Simulation summary

Q: What does r²SCAN+rVV10 give for Ca2Ga2GeO7 [P21]?
A: The shear modulus of elasticity is 38 GPa and the modulus of elasticity is 101 GPa.

Q: What does r²SCAN+rVV10 give for D022 hafnium trialuminide [I4/mmm]?
A: The shear modulus of elasticity is 95 GPa and the modulus of elasticity is 224 GPa.

Task: estimate the r2SCAN result for CaSnSe₂ [P4/mmm].
Answer: shear modulus of elasticity 30 GPa and modulus of elasticity 77 GPa

Task: estimate the r²SCAN+rVV10 result for AgCuGa2Te2Se2 [C2].
Answer: shear modulus of elasticity 22 GPa and modulus of elasticity 59 GPa

Task: estimate the r²SCAN+rVV10 result for KInTe₂ [I4/mcm].
Answer: shear modulus of elasticity 14 GPa and modulus of elasticity 34.5 GPa

Q: What does r2SCAN give for Sc₂GeO₂ [I4/mmm]?
A: The shear modulus of elasticity is 26 GPa and the modulus of elasticity is 71 GPa.

Q: What does r²SCAN+rVV10 give for tI32-BaGe₃?
A: The shear modulus of elasticity is 40 GPa and the modulus of elasticity is 94 GPa.

Task: estimate the r2SCAN result for LiIrSn₄ [I4/mcm].
Answer: shear modulus of elasticity 56 GPa and modulus of elasticity 136 GPa

Q: What does r2SCAN give for Bi₃AsTe₆ [Pm]?
A: The shear modulus of elasticity is 13 GPa and the modulus of elasticity is 31 GPa.

Q: What does r2SCAN give for YPtIn₅ [P4/mmm]?
A: The shear modulus of elasticity is 29 GPa and the modulus of elasticity is 78 GPa.

Q: What does r²SCAN+rVV10 give for RbSbS2 [P-1]?
A: The shear modulus of elasticity is 12 GPa and the modulus of elasticity is 30 GPa.

Task: estimate the r2SCAN result for LiMgSn [F4̄3m].
Answer: shear modulus of elasticity 8 GPa and modulus of elasticity 22 GPa

Task: estimate the r2SCAN result for La3RhIr [C2/m].
Answer: shear modulus of elasticity 18 GPa and modulus of elasticity 48 GPa

Task: estimate the r2SCAN result for CaIrGe₂ [Immm].
Answer: shear modulus of elasticity 38 GPa and modulus of elasticity 103 GPa

Task: estimate the r2SCAN result for Mn₅Si₂ [P4₁2₁2].
Answer: shear modulus of elasticity 77 GPa and modulus of elasticity 181 GPa

Task: estimate the r2SCAN result for Ag5Au2 [C2/c].
Answer: shear modulus of elasticity 30 GPa and modulus of elasticity 83 GPa

Task: estimate the r2SCAN result for CoNi₂B [Pnma].
Answer: shear modulus of elasticity 88 GPa and modulus of elasticity 236 GPa

Task: estimate the r2SCAN result for Ti₃IrO [Cmcm].
Answer: shear modulus of elasticity 95 GPa and modulus of elasticity 248 GPa

Task: estimate the r2SCAN result for Cu3AsSe4 [I-42m].
Answer: shear modulus of elasticity 26 GPa and modulus of elasticity 70 GPa
In the lab, Cu3AsSe4 (I-42m) shows a shear modulus of 25.2 GPa (298 K, ultrasound) and a Young's modulus of 70 GPa (298 K).

Task: estimate the r²SCAN+rVV10 result for Pb₃(BO₃)₂ [C2/m].
Answer: shear modulus of elasticity 17 GPa and modulus of elasticity 44 GPa

Task: estimate the r2SCAN result for MgRh₆SiAs₃ [P6̄m2].
Answer: shear modulus of elasticity 66 GPa and modulus of elasticity 179 GPa

Q: What does r2SCAN give for Sr₂Rh₂Ga [C2/c]?
A: The shear modulus of elasticity is 27 GPa and the modulus of elasticity is 73 GPa.

Task: estimate the r²SCAN+rVV10 result for LaMnSb₃ [Pbcm].
Answer: shear modulus of elasticity 38 GPa and modulus of elasticity 96 GPa

Task: estimate the r2SCAN result for Mn₅Ga₃ [Cmmm].
Answer: shear modulus of elasticity 55 GPa and modulus of elasticity 135 GPa

Q: What does r2SCAN give for MgIrGe [Pnma]?
A: The shear modulus of elasticity is 50 GPa and the modulus of elasticity is 134 GPa.

Task: estimate the r2SCAN result for FeB-type manganese monoboride.
Answer: shear modulus of elasticity 194 GPa and modulus of elasticity 471 GPa

Q: What does r2SCAN give for Zr₂TaSi₂ [P4/mbm]?
A: The shear modulus of elasticity is 116 GPa and the modulus of elasticity is 282 GPa.

Q: What does r²SCAN+rVV10 give for α-quartz-type aluminium orthophosphate?
A: The shear modulus of elasticity is 33 GPa and the modulus of elasticity is 77 GPa.
Experiment gives it a shear modulus of 33.02 GPa (α-quartz type, 298 K, Hill average from single-crystal constants, ultrasonic pulse).

Task: estimate the r2SCAN result for Li₃LaBi₂ [P3̄m1].
Answer: shear modulus of elasticity 29 GPa and modulus of elasticity 69 GPa

Q: What does r²SCAN+rVV10 give for K₂AuI [P2₁/m]?
A: The shear modulus of elasticity is 8 GPa and the modulus of elasticity is 22 GPa.

Q: What does r2SCAN give for Zr8Nb7InC16 [P-1]?
A: The shear modulus of elasticity is 186 GPa and the modulus of elasticity is 451 GPa.

Task: estimate the r2SCAN result for Heusler ScPt₂Al.
Answer: shear modulus of elasticity 14 GPa and modulus of elasticity 41 GPa